Tin incorporated on the gallium sublattice in GaPSe$_4$ in P$\bar{4}$2c, #112 (1 of 4 replaced) was studied in r2SCAN+D3(BJ), where its c-axis length equals 8.677 Å, its ⟨d$_{NN}$⟩ (dopant site, 4-fold coordination) equals 2.705 Å and its lattice volume change on a per-atom basis equals 1.829 %.